Q: What does r²SCAN, for the best-conducting or the mean polarisation give for LiMg2Sn (I4/mmm)?
A: The energy of the lowest plasmon for the best-conducting or the mean polarisation is 12.31 eV.

Task: estimate the PBEsol, for the best-conducting or the mean polarisation result for CaCd3 (Pm-3m) (wavelength: 532, thickness: 10).
Answer: energy of the lowest plasmon for the best-conducting or the mean polarisation 7.95 eV

Task: estimate the r²SCAN, for the best-conducting or the mean polarisation result for ThRu3C (Pm-3m).
Answer: energy of the lowest plasmon for the best-conducting or the mean polarisation 12.79 eV

Q: What does r²SCAN+rVV10, for the best-conducting or the mean polarisation give for KTh2Se6 (I4/mmm)?
A: The energy of the lowest plasmon for the best-conducting or the mean polarisation is 9.15 eV.

Task: estimate the r²SCAN, for the best-conducting or the mean polarisation result for CaRhAs (Pnma).
Answer: energy of the lowest plasmon for the best-conducting or the mean polarisation 15.13 eV

Task: estimate the PBEsol, for the best-conducting or the mean polarisation result for SrAu (Pnma) (wavelength: 633, thickness: 10) (remark: above a zero of ε1 at 0.63 eV that is too damped to count).
Answer: energy of the lowest plasmon for the best-conducting or the mean polarisation 7.31 eV

Q: What does r²SCAN, for the best-conducting or the mean polarisation give for LuMg2B6 (P6/mmm)?
A: The energy of the lowest plasmon for the best-conducting or the mean polarisation is 19.74 eV.

Q: What does r²SCAN, for the best-conducting or the mean polarisation give for C15b Laves phase MgCu4Sn (remark: above a zero of ε1 at 0.58 eV that is too damped to count)?
A: The energy of the lowest plasmon for the best-conducting or the mean polarisation is 13.67 eV.